DFT results

Q: What does HSE06 give for the CsHg2InSe4 (001) surface (space group No. 23) (13.8 Å thick film)?
A: The E_vac − E_VBM is 6.31 eV.

Q: What does r²SCAN+rVV10 give for the (001) surface of CaCrO3 (space group Pnma) (5.2 Å film) (remark: not the ground state)?
A: The E_vac − E_VBM is 5.09 eV.